Simulation summary

HSE06 on r²SCAN+rVV10 geometries run on stack of two identically oriented WSi2N4 monolayers in the AbBcBbA BcCaCcB arrangement, compressive normal stress of 8 GPa across the layers, letters run bottom to top, capital letters denote anions (remark: not checked against measurements) finished: interlayer electrostatic potential difference (top minus bottom, averaged over each layer's atoms) = 329.0 mV
rev-vdW-DF2 with spin-orbit coupling run on bilayer of WSiGeN4 (N-Si-N-W-N-Ge-N from the bottom) on WSiGeN4 (N-Ge-N-W-N-Si-N from the bottom) in AbBcBbA BcCaCcB stacking, site order: bottom to top, uppercase = anion (remark: not checked against measurements) finished: interlayer electrostatic potential difference (top minus bottom, averaged over each layer's atoms) = 165.0 mV